Simulation summary

The (110) surface of CuSi2P3 [Cc] (ending in Cu over P and Cu, from the bulk band edges) was studied in r²SCAN, where its electron affinity equals 4.13 eV.
Within HSE, a (0 0 1)-oriented tetragonal Ti2Pt2AlSb surface [I-42d, no. 122] (Ti2AlSb-terminated, with 2 Pt beneath, from the bulk band edges) is found to have an electron affinity of 3.25 eV.
a (1 1 0)-oriented tetragonal Cd4BeSe5 surface [I-4, no. 82] (terminated by half a layer of Se, with Cd beneath, from the bulk band edges) was studied in r²SCAN+rVV10, where its electron affinity equals 4.14 eV.
Within r²SCAN, a (01-12)-oriented delafossite copper gallium oxide surface [R-3m, no. 166] (O-terminated, with CuGa beneath, from the bulk band edges) is found to have an electron affinity of 3.78 eV.
Within HSE, the (010) surface of TlIn3S5 [C2/m] (ending in TlIn3S5 over TlIn3S5, from the bulk band edges) is found to have an electron affinity of 4.10 eV.
Within HSE, the (001) surface of KEuPdO3 [C2/m] (ending in K over O, from the bulk band edges) is found to have an electron affinity of 1.08 eV.
a (1 1 0)-oriented cubic beryllium nitride surface [Ia-3, no. 206] (Be2N-terminated, with Be2N2 beneath, from the bulk band edges) was studied in HSE, where its electron affinity equals 1.30 eV.
a (1 1 0)-oriented orthorhombic Nd2NCl3 surface [Pbcn, no. 60] (terminated by half a layer of Cl, with Cl beneath, from the bulk band edges) was studied in r²SCAN (remark: 4f levels left out), where its electron affinity equals 2.54 eV.
Within r²SCAN+rVV10, a (0 0 1)-oriented triclinic C14H13AgBF4N5 surface [P-1, no. 2] (terminated by H (out of CH), with H (out of AgH), Ag (out of AgH), C (out of CH) and C beneath, from the bulk band edges) is found to have an electron affinity of 2.97 eV.
Within r²SCAN, a (0 1 1)-oriented monoclinic rubidium dihydrogen phosphite surface [P2_1/c, no. 14] (H-terminated, with H2O4 beneath, from the bulk band edges) is found to have an electron affinity of -0.22 eV.
The (1 1 0) face of argutite (germanium dioxide) (O-terminated, with Ge2O2 beneath, from the bulk band edges) was studied in r²SCAN, where its electron affinity equals 5.94 eV.
a (1 1 0)-oriented triclinic Sr3Ru2O9 surface [P-1, no. 2] (O-terminated, with Sr2O4, O and 2 O beneath, from the bulk band edges) was studied in HSE, where its electron affinity equals 4.31 eV.
Within HSE, a (0001)-oriented rhombohedral RbGdS2 surface [R-3m, no. 166] (terminated by half a layer of Rb, with S beneath, from the bulk band edges) is found to have an electron affinity of -0.95 eV.
a (0 0 1)-oriented orthorhombic SrRh2O4 surface [Pmmn, no. 59] (terminated by half a layer of O, with half a layer of Rh, Sr, half a layer of O and 4 O beneath, from the bulk band edges) was studied in HSE, where its electron affinity equals 3.51 eV.
Within HSE, a (01-12)-oriented rhombohedral Mn2AlCr3Se8 surface [R-3m, no. 166] (terminated by half a layer of Mn, with 2 Se and AlCr beneath, from the bulk band edges) is found to have an electron affinity of 4.61 eV.
Within HSE, the (1 0 0) face of monoclinic LuYO2(O2) [Cm, no. 8] (O-terminated, with O and Y beneath, from the bulk band edges) is found to have an electron affinity of 1.11 eV.